First-principles data

CuPt-ordered InAlP2 (space group R3m) | PBEsol | V/N: 22.8 Å3/atom